DFT results

r2SCAN run on BeSe4Zn3(100) slab (P-43m) finished: surface energy per unit area = 0.66 J/m^2
r²SCAN+rVV10 run on ScTe (P63/mmc), (20-21) surface finished: surface energy per unit area = 0.80 J/m^2
r2SCAN run on Br3La3P(210) slab (I4132) (remark: perhaps lowered by a distortion) finished: surface energy per unit area = 0.55 J/m^2
r²SCAN+rVV10 run on Al2Ba6O10(101) slab (I4/m) finished: surface energy per unit area = 0.61 J/m^2
r2SCAN run on Al4InNi5(110) slab (P4/mmm), non-spin-polarized finished: surface energy per unit area = 1.55 J/m^2
r²SCAN+rVV10 run on NbTe4Tl3(411) slab (I-43m) finished: surface energy per unit area = 0.31 J/m^2
r2SCAN run on Bi2TeO6 (Cmce), (101) surface finished: surface energy per unit area = 0.95 J/m^2
r2SCAN run on Hf5Te(201) slab (C2/m) finished: surface energy per unit area = 1.44 J/m^2
r2SCAN run on HoMgNi (P-62m), (11-20) surface, no spin finished: surface energy per unit area = 1.12 J/m^2
r2SCAN run on Lu4InN3 (P63/mmc), (10-10) surface finished: surface energy per unit area = 1.42 J/m^2
r2SCAN run on Ca3GeN(110) slab (Pm-3m) finished: surface energy per unit area = 0.90 J/m^2
r²SCAN+rVV10 run on Bi3In5(213) slab (I4/mcm) finished: surface energy per unit area = 0.49 J/m^2
r2SCAN run on Y3HfGa12 (P4/mmm), (114) surface finished: surface energy per unit area = 0.87 J/m^2
r2SCAN run on Pd2Y3(21-31) slab (R-3) finished: surface energy per unit area = 1.08 J/m^2
r2SCAN run on Cu3Pd4(40-1) slab (C2/m) finished: surface energy per unit area = 1.65 J/m^2
r²SCAN+rVV10 run on InPdSr(210) slab (Pnma) finished: surface energy per unit area = 0.89 J/m^2
r²SCAN+rVV10 run on LiAgIn2S4 (I-4), (110) surface finished: surface energy per unit area = 0.63 J/m^2
r²SCAN+rVV10 run on Cu3SbTe4(112) slab (I-42m) finished: surface energy per unit area = 0.42 J/m^2
r2SCAN run on Ti7VN8 (Fm-3m), (100) surface finished: surface energy per unit area = 1.48 J/m^2
RPBE run on As4CdIn2Sn(211) slab (I-42m) finished: surface energy per unit area = 0.41 J/m^2
r2SCAN run on Al16Ru7Zr6(211) slab (Fm-3m) finished: surface energy per unit area = 2.06 J/m^2
r2SCAN run on H48Mn8Na7Sr8Tl(1-10) slab (Imm2) finished: surface energy per unit area = 0.37 J/m^2
r2SCAN run on Pt5Rh2(111) slab (C2/m) finished: surface energy per unit area = 2.09 J/m^2
r²SCAN+rVV10 run on As2CaZn2(0001) slab (P-3m1) finished: surface energy per unit area = 0.67 J/m^2